Computed values

HSE06 run on h-boron nitride, point defect N_B, at the measured lattice, charge -1, spin 1/2, about Cs symmetry, nucleus: B with 3 N at 1.42 to 1.45 Å, 5.25 Å from the atom with the most spin, mean of 2 alike (remark: a lower, rearranged state exists; in a test radical the isotropic part was over 25% off the all-electron value) finished: smallest-magnitude principal value of the ¹¹B hyperfine tensor = 0.47 MHz, middle ¹¹B hyperfine tensor eigenvalue (ordered by magnitude) = 0.75 MHz, ¹¹B principal hyperfine component A_zz (largest in magnitude) = 1.34 MHz, core-polarization contribution to the ¹¹B isotropic hyperfine coupling constant = -0.23 MHz
HSE06 run on wurtzite aluminum nitride, B_Al-N_i, charge 0, spin 1/2, about Cs symmetry, nucleus: B with 4 N at 1.51 to 1.64 Å, part of the defect, 1.51 Å from the atom with the most spin (remark: in a test radical the isotropic part was over 25% off the all-electron value) finished: smallest-magnitude principal value of the ¹¹B hyperfine tensor = -13.4 MHz, middle ¹¹B hyperfine tensor eigenvalue (ordered by magnitude) = -20.2 MHz, ¹¹B principal hyperfine component A_zz (largest in magnitude) = -21.6 MHz, core-polarization contribution to the ¹¹B isotropic hyperfine coupling constant = 2.14 MHz